A surface Ir atom (bonded to 9 Ir, and to C of the adsorbate; 0.1 Å above the adsorbate-free surface's top heavy atom; one of 3 alike) beside the adsorbed product of the step Pt(MeCp)Me3 → Pt(MeCp)Me2* + Me* on bare Ir(111) (coverage 0.98 per nm²) was studied in PBEsol ΔSCF on r2SCAN+rVV10 geometries (remark: its lab check passed, but had no case like this; the product may have lower forms), where its binding energy of the Ir 4f7/2 photoemission line (zero at the Fermi level, calibrated using one measured line) equals 60.52 eV and its iridium 4f7/2 core-electron binding energy shift (ΔCEBE) from the same level in the substrate equals -0.29 eV.